According to HSE03, molybdenum sulfide selenide (MoSeS) [P-6m2] has a calculated E<sub>g</sub>^dir of 1.720 eV. At the PBE+D3 level, NaLaSbI [P4/mmm] (remark: doubtful) shows a Hill-averaged shear modulus G<sub>H</sub> of 19.17 GPa, a VRH Young's modulus of 49.42 GPa, a stiffness matrix element C11 of 65.35 GPa, a stiffness matrix element C12 of 50.64 GPa, a stiffness matrix element C13 of 9.82 GPa and a stiffness matrix element C33 of 82.32 GPa. At the SevenNet-0 (machine-learned potential) level, HfCrW [Imma] shows a V/N of 16.8 Å³/atom. According to GGA-PBEsol, Li<sub>3</sub>AgBr<sub>4</sub> [R-3m] (remark: doubtful) has a direction-averaged hole mass m<sub>h</sub> (harmonic mean) of 1.377 mₑ. At the CHGNet 0.3.0 (machine-learned potential) level, BiSbS<sub>3</sub> [C2] ((100) biaxial strain, ε = +1.2%) (remark: doubtful: it relaxed to a cell whose proportions differ from the given one's by over 8%) shows an energy relative to the unstrained structure of 0.896 meV per atom and a mean in-plane stress (negative in compression) of 0.199 GPa. According to r²SCAN, a sheet of MoTe4Br (-1% uniaxial strain in its plane, at right angles to a shortest lattice vector) has a calculated E<sub>gap</sub> of 1.29 eV. According to GGA-PBE, Ni<sub>4</sub>SiGe<sub>3</sub> [Pm] ((001) biaxial strain, ε = +3%) has a N(E) within ~0.2 eV of E<sub>F</sub> of 0.294 states/eV per atom, an energy relative to the unstrained structure of 15.40 meV per atom and a mean in-plane stress (negative in compression) of 5.737 GPa. At the GGA-PBEsol level, hafnium titanate (HfTiO<sub>4</sub>) [P-4m2] shows a V/N of 10.2 Å³/atom.